Calculated properties

Task: estimate the r²SCAN result for BaTe₂O₆ (Cmcm).
Answer: formation energy -1.68 eV atom⁻¹

Q: What does HSE give for Y₁₆GeC₇S₈ (P-1)?
A: The formation energy is -1.45 eV atom⁻¹.

Q: What does r²SCAN give for Ir₆Al₁₉ (C2/m)?
A: The formation energy is -0.68 eV atom⁻¹.

Task: estimate the r²SCAN result for ZrNbGa (I4/mmm).
Answer: formation energy -0.51 eV atom⁻¹

Task: estimate the r²SCAN result for LiNb₁₈Ga₁₁ (C2).
Answer: formation energy -0.36 eV atom⁻¹

Q: What does r²SCAN give for FeO2 (P42/mnm)?
A: The formation energy is -1.42 eV atom⁻¹.

Task: estimate the GGA-PBEsol result for α-Zr₅Si₄.
Answer: formation energy -0.98 eV atom⁻¹
Experiment gives it a formation enthalpy of -195.3 kcal/mol (298 K).

Task: estimate the r²SCAN+U result for NiSn(BO3)2 (R-3).
Answer: formation energy -2.20 eV atom⁻¹

Task: estimate the r²SCAN result for Sc3VO (P4/mmm).
Answer: formation energy -1.22 eV atom⁻¹

Task: estimate the HSE06+D3 result for YSc₁₅In₁₆S₄₈ (P1).
Answer: formation energy -1.43 eV atom⁻¹

Q: What does r²SCAN give for Y31TcAg32 (Im-3m)?
A: The formation energy is -0.29 eV atom⁻¹.

Task: estimate the r²SCAN result for AgNb₂Se₄ (Pnma).
Answer: formation energy -0.85 eV atom⁻¹